Calculated properties

Ge–Te bond cleavage in GeH2(OH)-TeGeH3 (a cluster model of GeTe) by OH⁻ in aqueous solution (explicit solvation by 3 further H2O, 1 mol dm⁻³ etchant, associative mechanism as an alternative to the lowest route found) was studied in ωB97M-V/C-PCM//B3LYP-D4 (remark: this method missed its lab check), where its Gibbs energy of activation at 25 °C taken as the largest increase from the reactants or any preceding minimum equals 35.9 kJ/mol.